DFT results

crystal & space group & system & experiment & theory & remark & m$_e$* [m_e] \\
\hline
ordered Zr$_{0.5}$Ti$_{0.5}$O$_2$ & Pmmn & - & - & DFT-r2SCAN & - & 1.02 \\
ordered Al$_{0.4}$Sc$_{0.4}$In$_{0.2}$N & C2/m & - & - & DFT (LDA) & - & 0.53 \\
InGaO$_3$ & R$\bar{3}$ & biaxial ε$_∥$ = -0.8%, (0001) plane & - & PBE+D3(BJ) & - & 0.18 \\
cubic RbMgF$_3$ & - & - & - & DFT (LDA) & - & 0.46 \\
InI & Cmcm & +1.6% [010] uniaxial strain & - & DFT-PBEsol & - & 0.18 \\
AgTa$_3$O$_8$ & Pmmn & - & - & DFT-r2SCAN & - & 1.11 \\
H$_{12}$CuSnN$_2$O$_6$ & P$\bar{1}$ & biaxial ε$_∥$ = +1.5%, (100) plane & - & rev-vdW-DF2 & doubtful & 3.38 \\
SiO$_2$ & P6$_4$22 & +3% [1$\bar{1}$00] uniaxial strain & SiO2 (amorphous): electron mass 0.5 m_e (film, tunnelling effective mass, thermally grown thin oxide, Fowler-Nordheim tunnelling) & DFT-r2SCAN & - & 0.52 \\